Calculated properties

r2SCAN-D4//ωB97X-D3(BJ) predicts that WO₂Cl₂ + SiH₄ → WO(SiH₃)(OH)Cl₂ (addition, gas phase) (remark: not checked against measurements) has a ΔrH(298 K) of 49.4 kJ mol⁻¹.

r2SCAN+rVV10 gives the reaction GeH4(g) → GeH3* + H* (dissociative adsorption) at neighbouring atoms of two dimers in one row (bare Ge and bare Ge) on clean Si(001) 2×1 (2.36 nm² cell) a ΔZPE‡ (transition state minus adsorbed state) of -0.05 eV, a ZPE contribution to the saddle-point energy relative to the separated reactants of -0.03 eV and a zero-point correction to E_ads before reaction of 0.01 eV.

ωB97M-V//ωB97X-D3(BJ) predicts that the gas-phase dissociation ZrCl3(OCH2CF3)⁺ (rearranged) → ZrCl3 + OCH2CF3⁺ (rearranged) (remark: not checked against measurements) has a dissociation energy at 0 K of 2.17 eV.

PBE0-D3(BJ)//ωB97X-D3(BJ) predicts that the gas-phase dissociative ionization e⁻ + SnMe2Cl2 → SnMeCl2 + CH3⁺ + 2 e⁻ (remark: not checked against measurements) has a thermochemical threshold Eth(0 K) of 12.80 eV.

rev-vdW-DF2 predicts that TiN(100) slab with N/Ti termination and a CH adsorbate layer (1.07 nm² cell) has a WF at 0.9 per nm² of 3.37 eV, a mean atoms-in-molecules (Bader) net charge per adsorbate at 0.9 per square nanometre of -0.28 e, a WF at 3.7 per nm² of 3.69 eV, a mean atoms-in-molecules (Bader) net charge per adsorbate at 3.7 per square nanometre of -0.26 e, a WF at 5.6 per nm² of 3.88 eV and a mean atoms-in-molecules (Bader) net charge per adsorbate at 5.6 per square nanometre of -0.28 e.

harmonic transition-state theory on r2SCAN+rVV10//rev-vdW-DF2 gives the reaction SiH4* → SiH3* + H* on Mo(110) precovered with 10.7 O per nm² (1.12 nm² cell) (remark: the same calculation in rev-vdW-DF2 missed its lab check on clean surfaces' barriers; the layer has a lower arrangement that the search missed; any barrier to entering the layer is left out) a log₁₀ of the reaction probability per gas-surface collision at 300 °C, without blocking by the layer of -0.5.

HSE06 predicts that substitutional aluminum on the tin site in tetragonal rutile tin dioxide (remark: a charge may not be stable; the host's gap may be too narrow; not checked against measurements) has a (0/-) thermodynamic transition level above the valence band edge of 0.76 eV and a (0/-) thermodynamic transition level below the conduction band edge of 2.11 eV.

B2GP-PLYP-D3(BJ)//ωB97X-D3(BJ) gives the reaction InFCl₂(g) → InFCl(g) + Cl(g) (remark: not checked against measurements) a D_0 of 3.57 eV.

a collision-limit estimate on PBE0-D3(BJ) gives the gas-phase reaction [InHCl2]2 → 2 InHCl2 (remark: not checked against measurements) an upper bound on log10(k∞/s⁻¹) at 200 °C of 4.7, an upper bound on log10(k∞/s⁻¹) at 300 °C of 7.1 and an upper bound on log10(k∞/s⁻¹) at 400 °C of 8.8.

transition-state theory on ωB97M-V//r2SCAN+rVV10 predicts that the reaction O-H* + SnCl4 → O-SnCl3* + HCl on dried amorphous SiO₂ with 1.4 × 10¹⁴ free OH/cm² and strained, exposed surface Si (1.45 nm² cell, gas at 10 Pa) (remark: r2SCAN+rVV10 missed its lab check on sticking probabilities; one patch of a glass that a learned potential made; the slab has a lower form; with estimated vibrations) has a log10 of net reaction events per site per second at 150 °C, disregarding competing reactions of -4.0, a log10 of net reaction events per site per second at 250 °C, disregarding competing reactions of -3.2, a log10 of net reaction events per site per second at 350 °C, disregarding competing reactions of -2.7 and a log10 of net reaction events per site per second at 450 °C, disregarding competing reactions of -2.2.

PBEsol ΔSCF on r2SCAN+rVV10 geometries gives a Si atom (bonded to N and 3 C) of intact adsorbed SiMe3(NMe2) on clean Ge(100)-p(2×2) surface with asymmetric dimers (coverage 0.78 per nm²) (remark: not checked against measurements) a Si 2p3/2 core-level shift (CLS) referenced to Si with one N and 3 C neighbors in the free SiMe3(NMe2) molecule of 0.35 eV.

scalar-relativistic Hartree-Fock predicts that a single gas-phase pair of neutral Zn and I atoms (lowest electronic state found, relative to the separate atoms) (remark: not checked against measurements) has an interaction energy ΔE_int at 0.7 Å of 759.0 eV, an interaction energy ΔE_int at 0.8 Å of 462.8 eV, an interaction energy ΔE_int at 0.9 Å of 282.0 eV, an interaction energy ΔE_int at 1 Å of 173.7 eV, an interaction energy ΔE_int at 1.1 Å of 109.4 eV and an interaction energy ΔE_int at 1.2 Å of 70.52 eV.